Task: estimate the r²SCAN result for MgYCu2 (space group Fm-3m).
Answer: electron mean free path (EMFP) at 300 K 3.838 nm

Task: estimate the r²SCAN result for AlB2-type TaB2 (space group P6/mmm).
Answer: electron mean free path (EMFP) at 300 K 5.562 nm

Task: estimate the r²SCAN result for Hf2RuPd (space group Fm-3m).
Answer: electron mean free path (EMFP) at 300 K 3.997 nm

Q: What does r²SCAN give for Ti2NbPd (space group Fm-3m)?
A: The electron mean free path (EMFP) at 300 K is 2.652 nm.